DFT results

Compound; Symmetry; System; Method; Result
LiMg14Sn intermetallic; #38; neutral V_{Mg} center (site 6 of 7), 32-atom supercell, referenced to the pure elements; r²SCAN; defect formation energy 0.74 eV
Cu; -; (111) film, about 10 Å thick, with Ni for the outermost Cu; GGA-PBE; work function 5.15 eV